DFT results

[SevenNet-0 (machine-learned potential)] Fe2Co3PtNi6 (No. 6), -1% biaxial strain parallel to (010): volume = 11.3 Å³/atom
[MACE-MPA-0 (machine-learned potential)] Ta2HfNbV2C4 (Pm): volume = 12.3 Å³/atom